Simulation summary

| Crystal | Space group | System | Method | Remark | Result | measured |
|---|---|---|---|---|---|---|
| ordered Hf₀.₂₅Zr₀.₇₅Bi | Pmmn | Hf-site Ta (Ta_Hf), on 1 of 4 sublattice sites | BEEF-vdW | doubtful: it includes the strain energy of another functional's geometry | substitution energy E_sub 1.02 eV | - |
| Pd₈Te | - | slab model of the (110) surface, around 12 Å in thickness | hybrid DFT (HSE06) | - | electron work function 4.96 eV | - |
| In₃Ga₃P₅As | Pm | Ga-site Si (Si_Ga) (site 1 of 3), on 1 of 6 sublattice sites | DFT-LDA | doubtful: it includes the strain energy of another functional's geometry | substitution energy E_sub 1.14 eV | - |
| BaSrGe2 | Pmc21 | (010) surface, 18.8 Å film | hybrid DFT (HSE06) | - | electron work function 2.48 eV | - |
| Sr₂FeO₃ | Immm | - | DFT (PBEsol) | - | density of electronic states g(E) within roughly 0.4 eV on either side of the Fermi level 0.458 states/eV per atom; near-EF spin polarization -77.44 %; maximum site-projected spin moment 2.584 μB | Sr2FeO3 (phase not stated): ordered moment = 3.1 μB (for Fe) |
| β-bismuth ferrite | - | (100)-oriented surface, 8.3 Å thick layer | DFT (r2SCAN) | not the ground state; doubtful: the result may have an error that comes from the set-up or the analysis | maximum site-projected spin moment 4.047 μB | - |
| ordered AlP₀.₅As₀.₂₅Sb₀.₂₅ | Amm2 | neutral vacancy on the As sublattice (V_As), simulation box of 32 atoms | DFT (r2SCAN) | - | mean radial shift ⟨Δr⟩ of the defect's first neighbours (negative if inward) -0.112 Å; maximum host-atom displacement 0.311 Å | - |
| Rh₄CuAl₃ | Pmmm | Rh-site Pt (Pt_Rh) (next to 8 Al and 6 Rh), on 1 of 16 sublattice sites | DFT (r2SCAN) | - | unit-cell parameter a 2.975 Å; lattice constant b 4.197 Å; length of lattice vector c 8.397 Å; average distance from the impurity site to the 14 nearest atoms 2.760 Å; ΔV/V (per-atom volumes) 0.455 % | - |
| Pb2Ti3O8 | C2/m | (110) surface, 10.6 Å film | LDA+U | - | valence band maximum below the vacuum level 5.74 eV | - |
| Ag2GeSiTe4 | Fmm2 | Au substituting for Ge, 1 in 4 | DFT (r2SCAN) | - | unit-cell parameter a 8.461 Å; lattice constant b 9.543 Å; length of lattice vector c 12.24 Å; average distance from the impurity site to the 4 nearest atoms 2.838 Å; ΔV/V (per-atom volumes) 0.385 % | - |
| Au₂SnSb₂ | R-3m | - | DFT (PBEsol) | - | density of electronic states g(E) within roughly 0.2 eV on either side of the Fermi level 0.493 states/eV per atom; Voigt–Reuss–Hill shear modulus 19.47 GPa; VRH Young's modulus 54.28 GPa; elastic stiffness constant C11 117.1 GPa; elastic stiffness constant C12 65.78 GPa; elastic stiffness constant C13 76.65 GPa | - |
| CeMnSi | P4/nmm | Si-site Ga (Ga_Si), on 1 of 8 sublattice sites | hybrid DFT (HSE06) | - | density of electronic states g(E) within roughly 0.4 eV on either side of the Fermi level 0.758 states/eV per atom | - |